Simulation summary

Q: What does r²SCAN give for V2O2(CN2) (P-3m1) (at 300 K)?
A: The 3rd-order/2nd-order force ratio in percent for thermal displacements with classical statistics is 15, the percent of heat-carrying phonon scattering due to four-phonon processes is 15 and the 100 × κC/(κP + κC) is 3.

Task: estimate the r²SCAN result for Sm₂SiO₄Se (Pbcm) (at 600 kelvin).
Answer: 3rd-order/2nd-order force ratio in percent for thermal displacements with classical statistics 20, percent of heat-carrying phonon scattering due to four-phonon processes 9 and 100 × κC/(κP + κC) 23